First-principles data

vdW-DF2 gives PtZr3S6Se2 (space group No. 166) a Voigt–Reuss–Hill shear modulus of 21.91 GPa, a Young's modulus E in the Hill approximation of 55.39 GPa, a second-order elastic constant C11 of 73.17 GPa, a second-order elastic constant C12 of 23.40 GPa and a second-order elastic constant C13 of 21.22 GPa.
SevenNet-0 (machine-learned potential) predicts that CrZrNbN3 (space group No. 107) has a Voigt–Reuss–Hill shear modulus of 96.04 GPa, a Young's modulus E in the Hill approximation of 257.6 GPa, a second-order elastic constant C11 of 390.5 GPa, a second-order elastic constant C12 of 288.1 GPa, a second-order elastic constant C13 of 122.5 GPa and a second-order elastic constant C33 of 589.8 GPa.
MACE-MPA-0 (machine-learned potential) predicts that FePt3 (space group R-3m) (on the lattice of MoPt3) has a Voigt–Reuss–Hill shear modulus of 57.38 GPa, a Young's modulus E in the Hill approximation of 156.9 GPa, a second-order elastic constant C11 of 322.8 GPa, a second-order elastic constant C12 of 168.2 GPa, a second-order elastic constant C13 of 128.4 GPa and a second-order elastic constant C33 of 285.0 GPa.
PET-OMAD-S (machine-learned potential) predicts that AlSc2CSn (space group No. 123) has a Voigt–Reuss–Hill shear modulus of 69.89 GPa, a Young's modulus E in the Hill approximation of 171.4 GPa, a second-order elastic constant C11 of 213.8 GPa, a second-order elastic constant C12 of 33.08 GPa, a second-order elastic constant C13 of 60.94 GPa and a second-order elastic constant C33 of 202.3 GPa.
PBEsol predicts that CsRbMg2Bi2 (space group No. 99) has a Voigt–Reuss–Hill shear modulus of 11.42 GPa, a Young's modulus E in the Hill approximation of 28.24 GPa, a second-order elastic constant C11 of 44.15 GPa, a second-order elastic constant C12 of 6.71 GPa and a second-order elastic constant C13 of 10.41 GPa.
SevenNet-l3i5 (machine-learned potential) gives RhAu4 (space group Immm) a Voigt–Reuss–Hill shear modulus of 23.31 GPa, a Young's modulus E in the Hill approximation of 66.42 GPa, a νH of 0.425, a polycrystalline P-wave velocity of 3.224 km s⁻¹, a transverse acoustic velocity vT in polycrystalline form of 1.167 km s⁻¹ and a Debye temperature derived from elastic moduli of 152.6 K.
PET-OMAD-S (machine-learned potential) gives SrScAgTe3 (space group No. 63) a Voigt–Reuss–Hill shear modulus of 17.32 GPa, a Young's modulus E in the Hill approximation of 45.49 GPa, a νH of 0.313, a polycrystalline P-wave velocity of 3.212 km s⁻¹, a transverse acoustic velocity vT in polycrystalline form of 1.675 km s⁻¹ and a Debye temperature derived from elastic moduli of 183.9 K.
MACE-MPA-0 (machine-learned potential) predicts that mu-phase Ta7Ni6 has a Voigt–Reuss–Hill shear modulus of 80.42 GPa, a Young's modulus E in the Hill approximation of 214.7 GPa, a second-order elastic constant C11 of 335.2 GPa, a second-order elastic constant C12 of 161.3 GPa, a second-order elastic constant C13 of 151.8 GPa and a second-order elastic constant C33 of 345.8 GPa.
PET-MAD-S 1.6 (machine-learned potential) gives Al4SnSe8 (space group No. 160) a Voigt–Reuss–Hill shear modulus of 25.80 GPa, a Young's modulus E in the Hill approximation of 67.42 GPa, a second-order elastic constant C11 of 105.1 GPa, a second-order elastic constant C12 of 38.79 GPa, a second-order elastic constant C13 of 28.34 GPa and a second-order elastic constant C33 of 121.5 GPa.
MACE-MPA-0 (machine-learned potential) gives MnSnCl6 (space group P312) (on the lattice of MgSnCl6) a Voigt–Reuss–Hill shear modulus of 15.43 GPa, a Young's modulus E in the Hill approximation of 39.49 GPa, a second-order elastic constant C11 of 48.77 GPa, a second-order elastic constant C12 of 19.51 GPa, a second-order elastic constant C13 of 18.12 GPa and a second-order elastic constant C33 of 60.43 GPa.
PET-OMat-S (machine-learned potential) predicts that SrBiFeSnO6 (space group R3) (on the lattice of SrBiFeTiO6) has a Voigt–Reuss–Hill shear modulus of 67.12 GPa, a Young's modulus E in the Hill approximation of 176.1 GPa, a second-order elastic constant C11 of 269.1 GPa, a second-order elastic constant C12 of 145.6 GPa, a second-order elastic constant C13 of 93.62 GPa and a second-order elastic constant C33 of 219.9 GPa.
PET-MAD-S 1.6 (machine-learned potential) predicts that Sc2In3AlN6 (space group No. 156) has a Voigt–Reuss–Hill shear modulus of 122.2 GPa, a Young's modulus E in the Hill approximation of 305.9 GPa, a second-order elastic constant C11 of 384.7 GPa, a second-order elastic constant C12 of 136.3 GPa, a second-order elastic constant C13 of 96.53 GPa and a second-order elastic constant C33 of 423.7 GPa.
PBEsol gives ordered Cd0.25Hg0.75S (space group No. 160) a Voigt–Reuss–Hill shear modulus of 16.11 GPa, a Young's modulus E in the Hill approximation of 44.40 GPa, a second-order elastic constant C11 of 88.46 GPa, a second-order elastic constant C12 of 49.88 GPa, a second-order elastic constant C13 of 43.89 GPa and a second-order elastic constant C33 of 92.81 GPa.
MACE-MPA-0 (machine-learned potential) predicts that Sc2GeN (space group P63/mmc) has a Voigt–Reuss–Hill shear modulus of 70.60 GPa, a Young's modulus E in the Hill approximation of 176.1 GPa, a second-order elastic constant C11 of 198.2 GPa, a second-order elastic constant C12 of 66.50 GPa, a second-order elastic constant C13 of 73.59 GPa and a second-order elastic constant C33 of 222.5 GPa.
PET-MAD-S 1.6 (machine-learned potential) gives K2CdZnF6 (space group No. 225) a Voigt–Reuss–Hill shear modulus of 28.53 GPa, a Young's modulus E in the Hill approximation of 75.80 GPa, a second-order elastic constant C11 of 135.6 GPa, a second-order elastic constant C12 of 42.69 GPa, a second-order elastic constant C44 of 20.35 GPa and a νH of 0.329.
MACE-MPA-0 (machine-learned potential) gives VAu6Ni (space group P4/mmm) a Voigt–Reuss–Hill shear modulus of 31.19 GPa, a Young's modulus E in the Hill approximation of 86.63 GPa, a max. Γ phonon freq. (computed cell) of 156.1 1/cm, a νH of 0.389, a polycrystalline P-wave velocity of 3.284 km s⁻¹ and a transverse acoustic velocity vT in polycrystalline form of 1.401 km s⁻¹.